Formula; Space group; System; Theory; Remark; Result
F6 Hf1 Rb2; #164; Na-for-Rb substitution, substitution level 1/6; PBEsol; -; "lattice constant a 6.062 Å; lattice constant c 4.756 Å; mean distance from the doped site to its 12 nearest neighbours 3.045 Å; change in volume per atom -1.071 %"
Ni6In2C; Fm-3m; (111) surface, 17.3 Å film; mBEEF; -; calculated band gap 0.00 eV
Cu3SbSe4; I-42m; Ca substituting for Sb, 1 in 4; r2SCAN; -; "lattice constant a 5.660 Å; lattice constant c 11.38 Å; mean distance from the doped site to its 4 nearest neighbours 2.781 Å; change in volume per atom 0.645 %"
Ge3 In2 N8 Zn3; #6; neutral missing N atom (site 2 of 8), periodic cell with 32 atoms; HSE06; -; calculated gap between filled and empty levels 0.000 eV
Ni2 Ru1 Y3; #123; -; PBEsol; -; volume 18.6 Å³/atom
Pt4CuAl3; C2/m; Sn substituting for Al (next to 4 Al and 8 Pt), 1 in 12; r2SCAN; -; "lattice constant a 5.671 Å; lattice constant b 5.670 Å; lattice constant c 7.653 Å; mean distance from the doped site to its 12 nearest neighbours 2.776 Å; change in volume per atom 1.752 %"
Co5 Cr2 Ni1 S8; #119; -; PET-OMat-S (machine-learned potential); -; bulk modulus 55 GPa
Ag4 Ge2 Sr1; #65; (100) face, thickness t = 11.0 Å; r2SCAN; -; "mean distance to the nearest neighbour 2.678 Å; distance between the film's outermost nuclei 9.205 Å; shortest distance between two atoms 2.397 Å"
double perovskite Ca₂AlTaO₆; -; (010) face, thickness t = 10.8 Å; mTASK; -; ionization potential 5.66 eV
Sr5 Zn6; #65; neutral missing Zn atom (site 3 of 3), periodic cell with 33 atoms; r2SCAN; -; density of states within about 0.4 eV of the Fermi level 0.818 states/eV per atom
Sc5SnBi4; I4/m; Pb substituting for Bi, 1 in 12; r2SCAN+SOC; doubtful: it includes the strain energy of another functional's geometry; substitution energy 0.93 eV
Nb4AuZnC2; P-6m2; neutral Nb-on-Au antisite, 32-atom cell, from the pure elements; HSE06; doubtful: it includes the strain energy of another functional's geometry; formation energy 0.67 eV
Ag1 Cu1 In4; #123; -; HSE06; -; density of states within about 0.4 eV of the Fermi level 0.318 states/eV per atom
Nb1 Si6 Ti2; #21; neutral Nb-on-Si antisite (10-fold site), 36-atom cell, μi = μi(pure element); PET-MAD-S 1.6 (machine-learned potential); -; formation energy 1.55 eV
Be3 Te7 Zn4; #160; -; r2SCAN; -; "lattice constant a 4.188 Å; lattice constant c 72.03 Å"
Al2 As3 B3 Sb2; #44; -; r2SCAN; -; "lattice constant a 3.707 Å; lattice constant b 3.756 Å; lattice constant c 27.54 Å; density 4.804 g/cm³; mean distance to the nearest neighbour 2.246 Å; shortest distance between two atoms 2.175 Å"
D1a TiCu₄; -; (100) face, thickness t = 11.6 Å; LDA; -; density of states within about 0.2 eV of the Fermi level 0.580 states/eV per atom
Ge1 Si2 Sn1; #10; In-for-Si substitution (next to 1 Ge and 3 Si), substitution level 1/16; MACE-MPA-0 (machine-learned potential); -; substitution energy 0.17 eV
Ag1 La1 Y1 Zn1; #99; Sr-for-Y substitution, substitution level 1/8; GAM; -; density of states within about 0.4 eV of the Fermi level 1.078 states/eV per atom
CsInBiH; P3m1; (11-20) surface, 9.5 Å film; HSE06; -; calculated smallest direct gap 1.589 eV
Hf1 Pb1 Pt2; #123; -; HSE06; doubtful: the cell and its end members may not have kept one structure; energy of mixing from Hf3Pb and Pt3Pb in the Pm-3m structure -343.0 meV/atom
Mg6 S5 Se1; #12; Te-for-Se substitution, substitution level 1/6; PBEsol; -; "calculated widest gap near the Fermi level 2.281 eV; calculated gap between filled and empty levels 2.281 eV"
Cu1 Mo1 Zr2; #225; neutral missing Zr atom, 32-atom cell, μi = μi(pure element); vdW-DF3-opt2; doubtful: it includes the strain energy of another functional's geometry; formation energy 3.55 eV
As1 Ga6 In2 P7; #160; Si-for-Ga substitution (site 5 of 6), substitution level 1/18; r2SCAN+D3(BJ); -; calculated gap between filled and empty levels 0.000 eV